Compound & Symmetry & Functional & K0 [GPa] \\
\hline
Mn3Co2IrSi6 & C2/m & SevenNet-0 (machine-learned potential) & 188 \\